Computed values

Crystal; Symmetry; System; Functional; Mean outward shift of the defect site's first shell of neighbours [Å]; Largest shift of a host atom [Å]
SnGe₃SSe₃; Pm; neutral Sn on the Se site (next to 3 Ge), 32-atom supercell; rVV10; 0.172; 0.281
Si3GeO8; Cmmm; neutral Ge-on-Si antisite (site 1 of 2), 24-atom cell; DFT (r2SCAN); 0.065; 0.080
AlGaO₃; Cm; neutral Ga on the Al site (6-fold site), 30-atom supercell; DFT-PBE; 0.064; 0.086
Zn₅MgO₆; P3m1; neutral Mg on the Zn site (site 1 of 5), 36-atom supercell; DFT-PBEsol; -0.009; 0.037
KCdSb; P4/nmm; neutral K vacancy, 48-atom cell; DFT-PBEsol; -0.014; 0.115
Zr₃O; R3̄c; neutral Zr vacancy, 32-atom supercell; DFT-PBE; 0.056; 0.080
PbSnSTe; R3m; neutral Sn-on-S antisite, 28-atom cell; DFT-PBEsol; 0.091; 0.175
Bi₃SbTe₆; Cm; neutral Te vacancy (site 5 of 6), 30-atom supercell; PBE+D3(BJ); -0.153; 0.333
ordered W₀.₅Mo₀.₅Se₂; P3̄m1; neutral Mo vacancy, 36-atom supercell; PBE+D3(BJ); -0.022; 0.034
Fe₃Si (triiron silicide); Fm3̄m; neutral Fe on the Si site, 32-atom supercell; DFT (LDA); 0.002; 0.012
ordered HgSe₀.₂₅Te₀.₇₅; R3m; neutral Te vacancy (site 3 of 3), 32-atom supercell; DFT-PBE; 0.635; 0.773
AlGa₃In₄N₈; P4̄; neutral N vacancy (next to 1 Ga and 3 In), 32-atom supercell; DFT-PBE; -0.027; 0.217
In₃P₂As; P3m1; neutral As vacancy, 24-atom supercell; DFT-PBEsol; -0.193; 0.343
Hf₄CN₂; Cmme; neutral Hf vacancy (next to 4 N), 28-atom supercell; DFT-PBEsol; 0.073; 0.092
Co; Fm-3m; neutral Co vacancy, 27-atom cell; DFT-PBEsol; -0.005; 0.007
NiFeBa₄O₈; Pc; neutral O vacancy (site 4 of 8), 28-atom supercell; DFT-PBE; 0.362; 0.739